DFT results

## K atom inserted into amorphous Ru₇₂B₂₈, largest-void insertion with ionic relaxation, mean of the per-site values
RPBE on r2SCAN geometries results
remark: the same calculation in r2SCAN missed its lab check; a learned potential made the glass; other atoms move most in some hops; single hops understate the barrier to diffusion
lowest hopping barrier (single jump): 2.35 eV

## La atom inserted into amorphous Ru₇₀Ta₃₀, largest-void insertion with ionic relaxation, mean of the per-site values
r2SCAN results
remark: this method missed its lab check; a learned potential made the glass; single hops understate the barrier to diffusion
lowest hopping barrier (single jump): 2.38 eV

## B atom inserted into amorphous Ni₅₀Zr₅₀, largest-void insertion with ionic relaxation, mean of the per-site values
RPBE on r2SCAN geometries results
remark: the same calculation in r2SCAN missed its lab check; a learned potential made the glass; single hops understate the barrier to diffusion
lowest hopping barrier (single jump): 0.84 eV

## an extra V atom in amorphous W2C, relaxed from the largest voids, mean over sites
RPBE on r2SCAN geometries results
remark: the same calculation in r2SCAN missed its lab check; a learned potential made the glass; the glass settled further at some sites; single hops understate the barrier to diffusion
lowest hopping barrier (single jump): 1.71 eV
solution energy at the transition state of the lowest-barrier hop (bulk V reference): 1.34 eV

## Sb atom inserted into amorphous W₃₉Si₂₃N₃₈, largest-void insertion with ionic relaxation, mean of the per-site values
PBEsol on r2SCAN geometries results
remark: the same calculation in r2SCAN missed its lab check; a learned potential made the glass; the glass settled further at some sites; single hops understate the barrier to diffusion
lowest hopping barrier (single jump): 2.05 eV
solution energy at the transition state of the lowest-barrier hop (bulk Sb reference): 3.01 eV

## Hf atom inserted into amorphous W₂C, largest-void insertion with ionic relaxation, mean of the per-site values
RPBE on r2SCAN geometries results
remark: the same calculation in r2SCAN missed its lab check; a learned potential made the glass; the glass settled further at some sites; other atoms move most in some hops; single hops understate the barrier to diffusion
lowest hopping barrier (single jump): 3.21 eV

## Mg atom inserted into amorphous Ti₄₇N₃₃O₂₀, largest-void insertion with ionic relaxation, mean of the per-site values
RPBE on r2SCAN geometries results
remark: the same calculation in r2SCAN missed its lab check; a learned potential made the glass; the glass settled further at some sites; other atoms move most in some hops; single hops understate the barrier to diffusion
lowest hopping barrier (single jump): 1.07 eV
solution energy at the transition state of the lowest-barrier hop (bulk Mg reference): 1.33 eV

## Y atom inserted into amorphous Ru₃₇Ta₃₇N₂₆, largest-void insertion with ionic relaxation, mean of the per-site values
RPBE on r2SCAN geometries results
remark: the same calculation in r2SCAN missed its lab check; a learned potential made the glass; some hops end in hardly any well; single hops understate the barrier to diffusion
lowest hopping barrier (single jump): 2.40 eV
solution energy at the transition state of the lowest-barrier hop (bulk Y reference): 1.92 eV

## Nb atom inserted into amorphous Ni₆₀Nb₄₀, largest-void insertion with ionic relaxation, mean of the per-site values
PBEsol on r2SCAN geometries results
remark: the same calculation in r2SCAN missed its lab check; a learned potential made the glass; single hops understate the barrier to diffusion
lowest hopping barrier (single jump): 1.41 eV

## an extra V atom in amorphous Ta40W35Si25, relaxed from the largest voids, mean over sites
PBEsol on r2SCAN geometries results
remark: the same calculation in r2SCAN missed its lab check; a learned potential made the glass; other atoms move most in some hops; the glass settled further at some sites; single hops understate the barrier to diffusion
lowest hopping barrier (single jump): 1.24 eV
solution energy at the transition state of the lowest-barrier hop (bulk V reference): 1.73 eV

## B atom inserted into amorphous W₂C, largest-void insertion with ionic relaxation, mean of the per-site values
PBEsol on r2SCAN geometries results
remark: the same calculation in r2SCAN missed its lab check; a learned potential made the glass; the glass settled further at some sites; other atoms move most in some hops; some hops end in hardly any well; single hops understate the barrier to diffusion
lowest hopping barrier (single jump): 0.97 eV
solution energy at the transition state of the lowest-barrier hop (bulk B reference): 0.57 eV

## Zr atom inserted into amorphous Ru₄₆W₂₈N₂₆, largest-void insertion with ionic relaxation, mean of the per-site values
PBEsol on r2SCAN geometries results
remark: the same calculation in r2SCAN missed its lab check; a learned potential made the glass; other atoms move most in some hops; single hops understate the barrier to diffusion
lowest hopping barrier (single jump): 1.65 eV
solution energy at the transition state of the lowest-barrier hop (bulk Zr reference): -0.58 eV

## Li atom inserted into amorphous Ir₄₅Ta₅₅, largest-void insertion with ionic relaxation, mean of the per-site values
r2SCAN results
remark: this method missed its lab check; a learned potential made the glass; some hops end in hardly any well; single hops understate the barrier to diffusion
lowest hopping barrier (single jump): 1.36 eV

## Hf atom inserted into amorphous Zr₄₁Si₁₁N₄₈, largest-void insertion with ionic relaxation, mean of the per-site values
PBEsol on r2SCAN geometries results
remark: the same calculation in r2SCAN missed its lab check; a learned potential made the glass; single hops understate the barrier to diffusion
lowest hopping barrier (single jump): 1.56 eV

## Mg atom inserted into amorphous W₆₄B₂₀N₁₆, largest-void insertion with ionic relaxation, mean of the per-site values
r2SCAN results
remark: this method missed its lab check; a learned potential made the glass; a lower path may be missing; the glass settled further at some sites; single hops understate the barrier to diffusion
lowest hopping barrier (single jump): 2.29 eV
solution energy at the transition state of the lowest-barrier hop (bulk Mg reference): 2.99 eV

## Zn atom inserted into amorphous Ru₄₆W₂₈N₂₆, largest-void insertion with ionic relaxation, mean of the per-site values
RPBE on r2SCAN geometries results
remark: the same calculation in r2SCAN missed its lab check; a learned potential made the glass; the glass settled further at some sites; single hops understate the barrier to diffusion
lowest hopping barrier (single jump): 1.20 eV